{"compound": "orthorhombic RuPt5", "space_group": "Cmmm", "method": "HSE06", "E_form [eV atom⁻¹]": 0.0}
{"compound": "tetragonal Y3Au2Ga", "space_group": "P4/mmm", "method": "PBEsol", "C33 [GPa]": 123.8, "C44 [GPa]": 41.17, "Poisson's ratio from the Hill-averaged bulk and shear moduli": 0.319, "longitudinal sound speed in the polycrystalline material [km s⁻¹]": 3.840, "transverse acoustic velocity v_T in polycrystalline form [km s⁻¹]": 1.979, "elastic-constant Debye temperature T_D [K]": 234.5}